DFT results

## Pd2AgTl in P4/mmm
r2SCAN results
intensity reflection coefficient at 450 nm: 56 %
intensity reflection coefficient at 550 nm: 64 %
intensity reflection coefficient at 633 nm: 63 %
intensity reflection coefficient at 650 nm: 63 %

## Ti₃Mn intermetallic in Immm, No. 71
r2SCAN results
intensity reflection coefficient at 450 nm: 60 %
intensity reflection coefficient at 550 nm: 57 %
intensity reflection coefficient at 633 nm: 55 %
intensity reflection coefficient at 650 nm: 55 %